Calculated properties

We ran r2SCAN+U on the (10-1) surface plane of phosphophyllite (Zn2Fe(PO4)2·4H2O) (terminated by H over half a plane of H and H, from the bulk band edges) and found that its ionization potential is 5.6 eV.